Simulation summary

Q: What does PET-OMat-S+D3(BJ) (machine-learned potential) give for Mg₂SiO₄ (dimagnesium silicate) in P3̄m1 (ε_biax = -3% in the (101̄0) plane)?
A: The total energy per atom referenced to zero strain is 16.55 meV atom⁻¹ and the average in-plane normal stress (+ tensile, − compressive) is -8.621 GPa.

Q: What does DFT (PBEsol) give for VSnO₄ in Cmmm?
A: The near-Fermi-level density of states (DOS, window half-width ≈ 0.2 eV) is 0.315 states/eV per atom, the spin polarization near the Fermi level is 99.99 % and the largest local magnetic moment (spin contribution) is 1.000 μ_B.